First-principles data

Mo₂WSe₂Te₄ (space group P3m1), +1% biaxial strain in the (0001) plane
functional: r2SCAN+rVV10
remark: without LO-TO splitting
ω_max(Γ): 296 1/cm

AuK₂H₅ (space group I4mm)
functional: PBEsol+D3
volume: 16.1 A^3/atom

TiWPt6 (space group P-6m2)
functional: DFT-PBEsol
remark: without LO-TO splitting
ω_max(Γ): 198 1/cm

NbFr₂SeCl₅ (space group I4mm), -1.5% uniaxial strain along [001]
functional: DFT-PBEsol
remark: without LO-TO splitting
ω_max(Γ): 336 1/cm

MgZn4S3Te2 (space group Imm2)
functional: DFT-PBEsol
remark: doubtful
average electronic part of the relative permittivity: 6.850
n_avg (long-wavelength limit, mean over directions): 2.617

Cu2SiS3 (space group Cmc21), -1% uniaxial strain along [100]
functional: DFT-PBEsol
frequency of the lowest Γ-point optical mode (negative values denote imaginary frequencies): 68.07 1/cm
average electronic part of the relative permittivity: 9.154
n_avg (long-wavelength limit, mean over directions): 3.026

CoCs₂S₂F (space group P3̄m1), +2.25% uniaxial strain along [0001]
functional: DFT-HSE06
calculated minimum direct energy gap: 2.280 eV
total energy per atom referenced to zero strain: 3.231 meV/atom
uniaxial stress (tension positive): 2.086 GPa

Lu₃MgO (space group Pmmm)
functional: DFT-PBEsol
K_0: 69 GPa

Cu2Si (space group Fm-3m)
functional: DFT (LDA)
density of states N(E) averaged over approximately E_F ± 0.2 eV: 0.355 states/eV per atom
average Fermi velocity: 10.87 10⁵ m/s
VRH shear modulus G: 35.98 GPa
aggregate Young's modulus Y (VRH): 99.54 GPa
elastic tensor component C11: 173.2 GPa
elastic tensor component C12: 126.7 GPa

Pt₂Mo (space group I4/mmm)
functional: RPA@r2SCAN
formation energy from the elements: -0.26 eV per atom

Al₂TiSi (space group I4̄m2)
functional: DFT-PBEsol
elastic tensor component C13: 47.75 GPa
elastic tensor component C33: 268.0 GPa
elastic tensor component C44: 90.87 GPa
Drude plasma energy ħω_p averaged over directions: 1.891 eV
free-carrier plasma energy in the ab plane: 2.064 eV
ω_p ∥ c: 1.485 eV

ordered Si₀.₅Sn₀.₅ (space group P6̄m2), +1.6% biaxial strain in the (0001) plane
functional: DFT (LDA)
calculated band gap E_g: 0.00 eV

WHfNbO6 (space group P312)
functional: RPA@r2SCAN
remark: doubtful: it includes the strain energy of another functional's geometry
formation energy from the elements: -2.53 eV per atom

Al2CO (space group R-3m), at 12 GPa
functional: DFT-HSE06
calculated minimum direct energy gap: 2.008 eV

Rh₂Ir₂RuCuW₂ (space group C222)
functional: DFT-HSE06
calculated band gap E_g: 0.00 eV

SnZr₂S₅Se (space group P3m1), at 2 GPa
functional: r2SCAN+D3(BJ)
volume: 22.0 A^3/atom